| formula | space group | functional | volume [Å³ per atom] |
|---|---|---|---|
| tetragonal Lu1 Rb1 Se4 | P4/nbm | r²SCAN+rVV10 | 26.9 |